DFT results

The (010) face of mercury cadmium sulfide (HgCd2S3) (Cc) (terminated by HgCdS2 over Cd2S2, from the bulk band edges) was studied in r2SCAN+rVV10, where its CBM depth below vacuum equals 5.3 eV. Ca2IrSi (R3m) was studied in r2SCAN+rVV10, where its calculated band gap energy Eg of the free-standing monolayer equals 0.00 eV. N replacing O (N_{O}) in strontium zirconium oxide (Sr2Zr3O8) (C2/m) (lattice site 4i, frac. coords [0.1, 0, 0.41]) was studied in r2SCAN with HSE06 band edges (remark: further charges may be stable), where its photoluminescence linewidth at 300 K for recombination of a conduction-band electron with the defect in charge state 0 equals 0.71 eV. Within r2SCAN with HSE06 band edges, Cl on O's site in La2O2Te (I4/mmm) (remark: further charges may be stable) is found to have a number of unpaired spins in charge state +1 of 0.00 and a number of unpaired spins in charge state 0 of 1. C replacing O (C_{O}) in potassium scandium oxide (KScO2) (R-3m) was studied in r2SCAN with HSE06 band edges (remark: further charges may be stable), where its zero-phonon line (ZPL) for electron capture at q = +4 equals 3.04 eV, its structural relaxation energy after a defect of charge +4 captures an electron equals 2.10 eV, its mean energy of the phonons coupled to electron capture by a center of charge +4 equals 21 meV, its S (Huang–Rhys, lower bound) for e⁻ capture at q = +4 equals 97.7, its configuration-coordinate crossing-point barrier for electron capture by the +4 charge state equals 0.11 eV and its peak emission energy Eem for electron capture at charge +4 (if radiative) equals 0.95 eV. A vacant C site (Va_{C}) in 4H-SiC (2a position with (x, y, z) = (0, 0, 0.19)) was studied in DD-RSH-CAM (remark: further charges may be stable), where its spectral width of the emission at T = 300 K (h⁺ capture, initial q = +1) equals 0.49 eV. The F-H pair (F_{O}–H_{i}) in ZrSiO4 (I41/amd) was studied in r2SCAN (remark: the host may rearrange around F_O(-1)), where its Eb ((F_{O}-H_{i})′′ formed from F_{O}′ + H_{i}′, > 0 is attractive) equals 0.04 eV. C3H5LiO2 (P21/c) was studied in r2SCAN+rVV10, where its exfoliation energy normalised by in-plane area equals 9.9 meV/Å², its energy per atom required to isolate a layer from the bulk equals 9 meV atom⁻¹, its IE (monolayer) equals 6.42 eV, its monolayer electron affinity χ equals 0.73 eV and its monolayer thickness t (top to bottom atomic plane) equals 8.45 Å. The (110) surface of Sr3WO6 (C2/m) (ending in half a plane of Sr over O) was studied in r2SCAN, where its E_surf equals 1.0 J/m². K on Au's site in KAu(IO3)4 (C2) (in equilibrium with the phases into which the crystal would decompose) was studied in r2SCAN with HSE06 band edges, where its defect formation enthalpy with the Fermi energy at midgap equals 2.52 eV. Within r2SCAN, a randomly mixed alloy of Sn0.381Ge0.619O2 (P42/mnm) is found to have a mixing energy per atom (ΔE_mix) of 43.8 meV atom⁻¹, a regular-solution coefficient of the mixing energy of 0.557 eV per shared site, a mass per unit volume of 6.54 g cm⁻³ and a volume expansion relative to Vegard's rule of 0.3 %. Within DD-RSH-CAM, interstitial H in Ba2Si3O8 (P21) is found to have an ε(-1/+1) − Ev of 6.14 eV and an Ec − ε(-1/+1) of 2.63 eV.